Computed values

ZrKF5 (Immm, no. 71), -1% biaxial strain in the (001) plane
functional: GGA-PBEsol
remark: without LO-TO splitting
highest optical phonon frequency at Γ: 592 cm^-1

MgHgS2 (R-3m)
functional: vdW-DF-C09
remark: without LO-TO splitting
highest optical phonon frequency at Γ: 385 cm^-1